First-principles data

CsCl-type NiAl(110) / 12.1 N atoms nm⁻² / CsCl-type NiAl(110), written bottom/top, parallel close-packed rows | r2SCAN + Landauer transport (remark: this method missed its lab check on sharp joins of pure metals; an idealized interface; it has moments that may be an artifact; a lower structure may exist) | spin-resolved specific resistance (spin up): 6.54 fΩ m² | spin-down specific resistance: 7.41 fΩ m²
Mn in the core of the Σ13 (320)[001] STGB in FCC Cu, substituted for Cu, areal solute concentration 1.45 atoms/nm² | LDA + Landauer transport (remark: the same calculation in r2SCAN missed its lab check on pure metals' clean boundaries; what a magnetic solute adds depends strongly on the functional; may not be converged) | spin-resolved specific resistance (spin up): 0.253 fΩ m² | spin-down specific resistance: 0.489 fΩ m²
CsCl-type RuAl(110) / one sheet of h-BN / CsCl-type RuAl(110) junction, bottom→top, matched at 5:12:5 surface cells, ≤ 1.4% strain, relative twists 5° then 5° between adjacent close-packed rows, zigzag edge direction of the sheet | PBEsol + Landauer transport (remark: the same calculation in r2SCAN missed its lab check on sharp joins of pure metals; an idealized interface; a layer is distorted or partly rebuilt; its magnetic state is unsure) | spin-resolved specific resistance (spin up): 10.2 fΩ m² | spin-down specific resistance: 10.2 fΩ m²
the C11b MoSi2(110) / 2.8 F atoms per nm² / C11b MoSi2(110) junction, listed from the bottom up, close-packed rows parallel | LDA + Landauer transport (remark: the same calculation in r2SCAN missed its lab check on sharp joins of pure metals; an idealized interface; sensitive to the cell, as the crystal has few channels; its magnetic state is unsure) | spin-resolved specific resistance (spin up): 32.2 fΩ m² | spin-down specific resistance: 38.3 fΩ m²
the Os2Al3-type Ru2Al3(110) / 8 O atoms per nm² / Os2Al3-type Ru2Al3(110) junction, listed from the bottom up, close-packed rows parallel | r2SCAN + Landauer transport (remark: this method missed its lab check on sharp joins of pure metals; an idealized interface; it has moments that may be an artifact; a lower structure may exist) | spin-resolved specific resistance (spin up): 14.1 fΩ m² | spin-down specific resistance: 12.9 fΩ m²
Co at the (20-21)[1-210] symmetric tilt boundary in hexagonal close-packed Ru, substituted for Ru, areal solute concentration 1.39 atoms/nm² | r2SCAN + Landauer transport (remark: this method missed its lab check on pure metals' clean boundaries; what a magnetic solute adds depends strongly on the functional; the functionals differ on the solute's moment; may not be converged) | spin-resolved specific resistance (spin up): 1.02 fΩ m² | spin-down specific resistance: 0.947 fΩ m²
stack of hcp titanium (0001) topped by bcc molybdenum (110), the lowest in energy of 3 small samples, listed from the bottom up, matched at 14:15 surface cells, strained by up to 0.7%, close-packed rows parallel, with about 50% of the atoms exchanged at random between the two interfacial planes | PBEsol + Landauer transport (remark: the same calculation in r2SCAN missed its lab check on sharp joins of pure metals; the mixing is imposed, and needn't be stable; may not be converged; its magnetic state is unsure) | spin-resolved specific resistance (spin up): 4.33 fΩ m² | spin-down specific resistance: 4.33 fΩ m²
Σ9 (552)/(-1-12)[1-10] asymmetric tilt grain boundary in CsCl-type RuAl | LDA + Landauer transport (remark: the same calculation in r2SCAN missed its lab check on pure metals' clean boundaries; its magnetic state is unsure) | spin-resolved specific resistance (spin up): 2.52 fΩ m² | spin-down specific resistance: 2.52 fΩ m²